Q: What does HSE06-D3(BJ)//r2SCAN+rVV10 give for the reaction O-H* + BCl3 + NMe3 → O-BCl2* + NMe3·HCl (first ligand exchange) on α-cristobalite SiO2(101) with 4.9 single silanols per nm² (1.63 nm² cell) (remark: other bonds change too)?
A: The calculated thin-slab band gap with surface states for the product surface after any gaseous product has desorbed is 7.43 eV, the highest occupied level of the slab relative to the vacuum level after the reaction and removal of any gaseous product is -8.86 eV and the lowest unoccupied eigenvalue of the final-state slab (E$_{vac}$ = 0, any gas-phase product removed) is -1.43 eV.

Q: What does HSE06-D3(BJ)//r2SCAN+rVV10 give for the reaction O-H* + GeH4 → O-GeH3* + H2 (first ligand exchange) on α-Al$_{2}$O$_{3}$(0001) hydroxylated to 15.3 bridging OH/nm² (1.37 nm² cell)?
A: The calculated thin-slab E$_{g}$ including surface states prior to reaction is 5.60 eV, the highest occupied orbital energy E$_{HOMO}$ of the unreacted slab (vacuum level at zero) is -6.36 eV, the E$_{LUMO}$ − E$_{vac}$ of the slab before reaction is -0.76 eV, the calculated transition-state bandgap of the thin slab with surface states included is 4.36 eV, the calculated thin-slab band gap with surface states for the product surface after any gaseous product has desorbed is 5.60 eV and the highest occupied level of the slab relative to the vacuum level after the reaction and removal of any gaseous product is -6.38 eV.

Q: What does HSE06-D3(BJ)//r2SCAN+rVV10 give for the etch step (*Si)2(*SiI)SiI + F2(g) → (*Si)2SiIF + *SiIF (F2 breaking the Si-Si dimer bond) on Si(100)-2×1 with the dangling bond of every dimer atom saturated by one I (1.18 nm² cell) (remark: a ligand bridges two atoms, which the equation doesn't show; includes the strain of a crowded layer; its k-points omit Γ, so the gap may be too wide)?
A: The calculated E$_{LUMO}$ − E$_{HOMO}$ of the reacted thin slab (surface states counted, any gas product removed) is 1.84 eV, the highest occupied energy level of the slab relative to vacuum after the reaction step and removal of any gaseous product is -5.84 eV and the lowest unoccupied eigenvalue of the reacted slab, referenced to the vacuum level, with no gas-phase products present is -4.00 eV.

Task: estimate the HSE06-D3(BJ)//r2SCAN+rVV10 result for the etch step CH3Cl(g) → CH3 (on 1 Ge) + Cl (on 1 Si) (CH3Cl breaking its C-Cl bond) on clean Si$_{0.5}$Ge$_{0.5}$(100) p(2×2) with asymmetric dimers (1.22 nm² cell) (remark: its k-points omit Γ, so the gap may be too wide; one random arrangement of the alloy).
Answer: calculated E$_{g}$ of the thin slab before reaction, surface states included 0.92 eV, slab valence band maximum (VBM) including surface states, relative to vacuum, before reaction -5.42 eV, vacuum-aligned LUMO level of the starting slab -4.51 eV, calculated transition-state bandgap of the thin slab with surface states 0.97 eV and calculated E$_{gap}$ (thin slab, incl. surface states, products adsorbed) 0.79 eV

Task: estimate the HSE06-D3(BJ)//r2SCAN+rVV10 result for the reaction N-H* + WF6 → N-WF5* + HF (first ligand exchange) on β-phase Si$_{3}$N$_{4}$(10$\bar{1}$0) at coverages of 4.5 NH$_{2}$ nm⁻² and 4.5 NH nm⁻² (1.32 nm² cell) (remark: other bonds change too).
Answer: calculated transition-state bandgap of the thin slab with surface states included 2.85 eV, calculated thin-slab band gap with surface states for the product surface after any gaseous product has desorbed 3.16 eV, highest occupied level of the slab relative to the vacuum level after the reaction and removal of any gaseous product -6.71 eV and lowest unoccupied eigenvalue of the final-state slab (E$_{vac}$ = 0, any gas-phase product removed) -3.55 eV